Calculated properties

compound, symmetry, case, method, result
CsCl-type RuGa, -, -, LDA, density of states within about 0.2 eV of the Fermi level 0.894 states/eV per atom; mean Fermi velocity 4.862 10⁵ m/s
tI16-B2CO, -, -, RPA@r2SCAN, energy of formation -1.0 eV/atom
strontium iron tantalum oxide (Sr2FeTaO6), P4/mmm, ε_biax = +2% in the (001) plane, r2SCAN, net moment 0.5 μB/atom
Pt-Pd-Au compound PtPd2Au, P4/mmm, -, r2SCAN, density of states within about 0.2 eV of the Fermi level 1.425 states/eV per atom; mean Fermi velocity 2.735 10⁵ m/s